Calculated properties

formula	case	method	remark	result
the reaction Mo(CO)4* → Mo(CO)3* + CO* on Mo(321)	-	RPBE//rev-vdW-DF2	this method puts whole depositions too far uphill	reaction energy (each species adsorbed separately) -0.28 eV
clean (0001) surface of ruthenium	reaction CoCp2 → C10H9Co* + H* (by C-H scission; CoCp2 = bis(cyclopentadienyl)cobalt), 1.01 nm² cell	optB88-vdW//r²SCAN+rVV10	not checked against measurements	reaction energy (from the separated reactants to the adsorbed products) -2.18 eV